CuHfSc2 (P4/mmm, tetragonal) by MACE-MPA-0 (machine-learned potential) → B_0 76 GPa